Simulation summary

* corundum (Al2O3), Si_Al defect: PBE0 (remark: some electrons of Si_Al(-2) may be the host's own) transition level above valence band (-1/-2) 8.12 eV
* TiAl4O8 [C2/m], Ti_Al defect, site multiplicity 4, Wyckoff letter i, coordinates 0.24, 0, 0.63: r2SCAN with HSE06 band edges (remark: further charges may be stable; Its formation energy is below zero at every Fermi level, so either the crystal takes up this defect in bulk, or a competing phase that would limit it isn't listed) transition level above valence band (+1/0) 3.25 eV, transition level below conduction band (+1/0) 0.92 eV
* 4H-SiC, O_C–P_C center: DFT-r2SCAN transition level above valence band (+3/+1) 0.87 eV
* BiBaBS4 [C2/m], N_S defect, 8j site at (0.14, 0.25, 0.57): DD-RSH-CAM transition level above valence band (+1/0) 1.21 eV, transition level below conduction band (+1/0) 2.06 eV, transition level above valence band (0/-1) 1.24 eV, transition level below conduction band (0/-1) 2.03 eV
* Ba3Sb2S7 [C2/c], V_S defect, on the 8f position with (x, y, z) = (0.05, 0.25, 0.18): r2SCAN+rVV10 with HSE06 band edges (remark: further charges may be stable) transition level above valence band (0/-2) 1.41 eV, transition level below conduction band (0/-2) 1.38 eV
* HfBa2O4 [I4/mmm], Mn_Hf defect: r2SCAN with HSE06 band edges (remark: further charges may be stable) transition level above valence band (0/-1) 2.66 eV, transition level below conduction band (0/-1) 2.20 eV, transition level above valence band (-1/-2) 3.56 eV, transition level below conduction band (-1/-2) 1.29 eV
* ordered Ba0.5Sr0.5O [R-3m], Ba_Sr defect: DD-RSH-CAM transition level above valence band (+2/+1) 0.56 eV, transition level below conduction band (+2/+1) 4.82 eV, transition level above valence band (+1/0) 1.22 eV, transition level below conduction band (+1/0) 4.16 eV
* Na4Pt3TiO8 [C2/m], F on O's site, site 8j at 0.04 0.26 0.32: DFT-HSE06 transition level above valence band (+1/0) 1.14 eV, transition level below conduction band (+1/0) 1.02 eV, transition level above valence band (0/-1) 1.23 eV, transition level below conduction band (0/-1) 0.94 eV
* enargite-type Cu3PS4, As_S defect, Wyckoff 4b, (x, y, z) = (0.24, 0.67, 0.62): r2SCAN with HSE06 band edges transition level above valence band (0/-1) 0.33 eV, transition level below conduction band (0/-1) 1.91 eV
* NbAlBa2O6 [Fm-3m], V_Nb defect: r2SCAN with HSE06 band edges transition level above valence band (0/-1) 1.69 eV, transition level below conduction band (0/-1) 2.79 eV, transition level above valence band (-1/-4) 1.71 eV, transition level below conduction band (-1/-4) 2.78 eV, transition level above valence band (-4/-5) 1.95 eV, transition level below conduction band (-4/-5) 2.53 eV
* C8H20Cl4N2Pb [P2_1/c], S_Cl defect, 4e Wyckoff site, (x, y, z) = (0.04, 0.69, 0.22): r2SCAN+rVV10 with HSE06 band edges (remark: further charges may be stable; By its imaginary polar vibration the perfect crystal would distort at 0 K, and these numbers are for the undistorted form) transition level above valence band (0/-1) 1.71 eV, transition level below conduction band (0/-1) 2.18 eV
* wurtzite InAs, O_As defect: DFT-HSE06 transition level above valence band (+1/0) 0.47 eV, transition level below conduction band (+1/0) 0.00 eV